DFT results

With DFT-r2SCAN, we obtain for zinc metatitanate (ZnTiO₃) (Pna2₁) a bulk modulus of 177 GPa.

With EAM (force field), we obtain for Fe2CoAl (P4/mmm) (remark: doubtful: it relaxed to a cell whose proportions differ from the given one's by over 8%) a bulk modulus of 130 GPa.

With PET-OMat-S (machine-learned potential), we obtain for AlIn5Ga2N6As2 (Imm2) a bulk modulus of 99 GPa.

Calculations on ZrHf₅C₃N₃ (Cm) with PET-MAD-S 1.6 (machine-learned potential) yield a bulk modulus of 215 GPa.

With DFT-PBEsol, we obtain for ordered Ge₀.₃₇₅Si₀.₆₂₅ (Amm2) a bulk modulus of 85 GPa.

With PET-OMat-S (machine-learned potential), we obtain for Ti₁₂BCSi₄ (P6̄2m) a bulk modulus of 148 GPa.

Calculations on CsRb5O6 (Imm2) with PBE+D3(BJ) yield a bulk modulus of 27 GPa.

With DFT-PBE, we obtain for GaAl2P3 (Imm2) a bulk modulus of 81 GPa.